Computed values

Q: What does r2SCAN+U give for Ca2MnSbO6 (space group No. 11) (temperature: 300 K)?
A: The frequency below which heat is carried (50%) is 74 cm-1 and the frequency below which heat is carried (90%) is 269 cm-1.

Q: What does HSE06 + spin-orbit coupling give for holes in the valence band of Ba4SeS3 (space group No. 65)?
A: The Seebeck coefficient at 900 K (doping 1e+18 per cm³) is 762 μV/K, the Seebeck coefficient at 900 K (doping 1e+19 per cm³) is 564 μV/K, the Seebeck coefficient at 900 K (doping 1e+20 per cm³) is 369 μV/K and the Seebeck coefficient at 900 K (doping 1e+21 per cm³) is 190 μV/K.

Q: What does r2SCAN+rVV10 give for TeS2 (tellurium disulfide) (space group No. 5)?
A: The percent change of axes for 1 percent of volume (a) is 0.63, the percent change of axes for 1 percent of volume (b) is 0.42 and the percent change of axes for 1 percent of volume (c) is -0.05.

Q: What does DFT (r2SCAN) give for monoclinic magnesium tungstate (temperature: 300 K)?
A: The cubic forces at classical thermal displacements percent of harmonic is 14, the four phonon percent of heat carrying phonons scattering is 4 and the tunnelling percent of conductivity is 5.

Q: What does r2SCAN + spin-orbit coupling give for holes in the valence band of HgCd3Se4 (space group No. 215) (remark: The undoped crystal's own electrons and holes change the coefficient by 10 μV/K or more up to 10¹⁸ per cm³ at 600 K and up to 10¹⁹ at 900 K, and the second set's often at heavier doping and lower temperature too. Those values, of which some even have their sign reversed, hang on the gap, and on giving electrons and holes the same relaxation time. r2SCAN usually makes a gap too narrow. HSE06 gives these bands a gap of 0.94 eV)?
A: The Seebeck coefficient at 900 K (doping 1e+18 per cm³) is -108 μV/K, the Seebeck coefficient at 900 K (doping 1e+19 per cm³) is 417 μV/K, the Seebeck coefficient at 900 K (doping 1e+20 per cm³) is 289 μV/K and the Seebeck coefficient at 900 K (doping 1e+21 per cm³) is 138 μV/K.

Q: What does DFT (r2SCAN) give for Gd3NbO7 (space group No. 20) (temperature: 300 K)?
A: The lattice thermal conductivity is 2.2 W/(m K), the isotopically pure lattice thermal conductivity is 2.2 W/(m K), the lattice thermal conductivity in 100 nm grains is 1.8 W/(m K), the lattice thermal diffusivity is 0.90 mm²/s, the isochoric heat capacity is 2.42 MJ/(m³ K) and the heat capacity weighted anharmonic linewidth percent of frequency is 4.2.

Task: estimate the HSE06 + spin-orbit coupling result for holes in the valence band of Mg3SeS2 (space group No. 71).
Answer: highest power factor over relaxation time (300 K) 14 ×10¹⁰ W/(m K² s), highest power factor over relaxation time (600 K) 29 ×10¹⁰ W/(m K² s) and highest power factor over relaxation time (900 K) 52 ×10¹⁰ W/(m K² s)

Task: estimate the DFT (r2SCAN) result for marcasite-type iron diphosphide (remark: without LO-TO splitting).
Answer: top optical phonon 497 cm⁻¹